DFT results

1. AlN(10-10), with one NH2 on each top Al and one H on each top N, etch step *Al + *NH + HF(g) + NH3(g) → *Al-F + *NH-H + NH3(g) (HF splitting its H-F bond over Al and NH, with NH3 as the proton's relay), 0.93 nm² cell: HSE06-D3(BJ)//r2SCAN+rVV10 calculated HOMO–LUMO gap of the thin slab before the step, including surface states 4.92 eV, energy of the highest occupied state of the initial slab, referenced to vacuum -5.92 eV, E_LUMO (slab, before reaction, vs. vacuum) -1.00 eV